Simulation summary

Formula & Symmetry & Case & Functional & Result \\
\hline
Cs₄CrGeBr₁₂ & R-3m & uniaxial strain ε = +1.5% along [0001] & DFT-PBEsol & volume per atom 33.2 Å³ per atom \\
Ge₃S₂Te₄ & P3m1 & -1% (0001) biaxial strain & MVS & DOS within ~0.2 eV of EF 0.518 states/eV per atom \\
CSi₇ & I-42m & - & GFN1-xTB (tight binding) & volume per atom 18.7 Å³ per atom \\
VO2 & Fm-3m & on the lattice of WO2 & DFT (r2SCAN) & ⟨dNN⟩ 2.130 Å; V-site bond length averaged over the 8 nearest neighbours 2.130 Å \\